DFT results

1. barium nickel arsenide (BaNiAs) (Pnma), (0 0 1) facet, ISPIN = 1: r2SCAN meta-GGA work function 2.11 eV
2. NaC2O2 (P2_1/c): r2SCAN meta-GGA energy of formation -1.07 eV per atom
3. YPd2In (Fm-3m): DFT (PBE) energy of formation -0.82 eV per atom
4. Li2MgTi2N4 (R3m): r2SCAN meta-GGA density 3.60 g/cm³, energy above competing phases 158 meV/atom, cohesive energy 4.94 eV/atom
5. cobalt nickel boride (Co11Ni12B6) (Fm-3m): r2SCAN meta-GGA net moment 0.72 μB per atom
6. NaAc4AsTe4 (R-3m): r2SCAN meta-GGA volume 36.4 Å³ per atom
7. calcium rhodium antimonide (CaRh2Sb) (Fm-3m): r2SCAN meta-GGA volume 17.6 Å³ per atom
8. CsBr2F (P4/mmm): r2SCAN meta-GGA volume 33.6 Å³ per atom
9. GdOI (Pmmn): r2SCAN+rVV10 theoretical band gap 2.94 eV
10. Mn18Al24Pb5 intermetallic (P4/mmm): r2SCAN meta-GGA volume 15.9 Å³ per atom
11. orthorhombic perovskite ScAlO3: DFT (PBEsol) energy of formation -3.36 eV per atom
12. ZrPd2 intermetallic (I4/mmm), H in an interstitial position: r2SCAN meta-GGA binding energy of one added H atom 0.07 eV, volume that one added H atom takes up 2.4 Å³, change of the cell's net moment with one H atom added 0.00 μB
13. silver lead selenide (AgPb2Se6) (I4/mcm): r2SCAN+rVV10 density 7.36 g/cm³, energy above competing phases 75 meV/atom, cohesive energy 3.09 eV/atom, states at Fermi level 0.55 per eV per atom
14. Th3Al4 intermetallic (Immm): r2SCAN meta-GGA volume 25.6 Å³ per atom
15. W7Tc8 intermetallic (Fm-3m): r2SCAN+rVV10 net moment 0.00 μB per atom
16. Na3Al3(PO4)4 (P2_1/c): r2SCAN meta-GGA volume 11.8 Å³ per atom